Cu3PtZn (C2/c) by GGA-PBEsol -> elastic-constant Debye temperature T_D 287.7 K
GaAl7Sb2As6 (No. 6) by r²SCAN -> average distance from the Sb site to its 4 nearest neighbors 2.608 Å
YNbS4 (No. 88) by HSE -> ΔH_f -1.4 eV atom⁻¹
AlSI (No. 11) by r²SCAN+D3(BJ) -> mean distance between the I site and its first-shell neighbors 2.461 Å
CoCu3 (No. 59) by r²SCAN (remark: not the ground state; doubtful: the cell isn't fully relaxed) -> density of states N(E) averaged over approximately E_F ± 0.2 eV 0.522 states/eV per atom, spin polarization P close to the Fermi level -37.91 %, largest atomic spin magnetic moment 1.840 μB
Ga4Al3P2As5 (No. 44), at 4 GPa by HSEsol -> calculated E_g (direct) 1.933 eV
FeMn (No. 221) by MEAM (force field) -> relative energy vs. the Pmma polymorph 15.25 meV per atom
InSiS3 (No. 162) by MACE-MPA-0+D3(BJ) (machine-learned potential) -> single-crystal elastic constant C44 6.44 GPa, Hill-averaged Poisson ratio 0.274
InSCl (No. 160) by PET-MAD-S 1.6+D3(BJ) (machine-learned potential) -> V/N 28 Å3/atom
RbYIn2Br6 (No. 146) by SevenNet-l3i5 (machine-learned potential) -> V/N 43 Å3/atom
BaMgAg2Al (No. 119) by MACE-MPA-0 (machine-learned potential) (remark: without LO-TO splitting) -> highest-frequency Γ mode without LO–TO splitting 210 cm⁻¹
YNi2C2 (No. 70) by GGA-PBEsol (remark: without LO-TO splitting) -> highest-frequency Γ mode without LO–TO splitting 768 cm⁻¹
PbSn4HgSe6 (No. 10) by LAK -> density of states N(E) averaged over approximately E_F ± 0.4 eV 0.207 states/eV per atom
Pd2AgCu2In (No. 187), at 16 GPa by PET-OMat-S (machine-learned potential) -> V/N 14 Å3/atom
CrAg5 (No. 65), 120° spin spiral by GGA-PBEsol -> avg. NN distance r_NN 2.840 Å
La2Y3LuO9 (No. 156), (10-10) plane strained biaxially by +1.6% by LAK -> calculated E_g (direct) 4.681 eV
Pd8CuAuIn6 (No. 139), -1.5% strain along the [100] axis, no transverse cell relaxation by r²SCAN -> density of states N(E) averaged over approximately E_F ± 0.4 eV 0.323 states/eV per atom, E(ε) − E(0) 2.643 meV per atom, uniaxial stress (tension positive) -3.323 GPa
C4H4FN3O (No. 14), at 4 GPa by rVV10 -> calculated electronic band gap 3.0 eV
AsN9 (No. 148), lattice fixed to that of SbN9 by r²SCAN+D3(BJ) -> CBM effective mass 2.12 m0
C4H12I2CuN20 (P4nc) by rVV10 -> V/N 12 Å3/atom
PtS2 (No. 166), at 8 GPa by HSE06+D3 -> relative change in volume ΔV/V_0 -12.83 %
Sr2AgAuBi2 (No. 115), [100] axis strained uniaxially by -2% by GGA-PBEsol -> density of states N(E) averaged over approximately E_F ± 0.2 eV 0.091 states/eV per atom, E(ε) − E(0) 2.039 meV per atom, uniaxial stress (tension positive) -1.113 GPa
Cu2CdGeTe4 (No. 40) by SevenNet-l3i5 (machine-learned potential) -> lowest zone-center optical phonon frequency (negative if imaginary) 33.69 cm⁻¹
Hf2NbSe3Te3 (No. 156), (0001) plane strained biaxially by -2% by r²SCAN+rVV10 -> density of states N(E) averaged over approximately E_F ± 0.2 eV 0.404 states/eV per atom, E(ε) − E(0) 9.018 meV per atom, average in-plane stress (σ_xx + σ_yy)/2 (tensile > 0) -2.770 GPa
CuTi4Al5 (P4/mmm) by TASK -> calculated electronic band gap 0.0 eV
VTiCN (No. 160) by DFT-LDA -> density of states N(E) averaged over approximately E_F ± 0.2 eV 0.425 states/eV per atom, Fermi velocity averaged over the Fermi surface 4.235 10⁵ m/s
C4H10N4S2 (No. 2), at 4 GPa by HSE06+D3 (remark: doubtful) -> hole effective mass m_h* harmonically averaged over directions 1.909 m0
ordered HfSe1.8Te0.2 (No. 156), (0001) plane strained biaxially by -2% by r²SCAN+D3(BJ) -> V/N 25 Å3/atom
Ag2AlBiO4 (P2/m) by SCAN (remark: doubtful) -> hole effective mass m_h* harmonically averaged over directions 0.831 m0
trirutile-type MgTa2O6, -4.5% (001) biaxial strain, out-of-plane dimension fixed by HSE -> CBM effective mass 1.24 m0
Y2AsPO6 (No. 160) by GGA-PBEsol -> ΔH_f -2.6 eV atom⁻¹
PtS (No. 131), (001) plane strained biaxially by +0.75% by GGA-PBEsol -> lowest zone-center optical phonon frequency (negative if imaginary) 107.3 cm⁻¹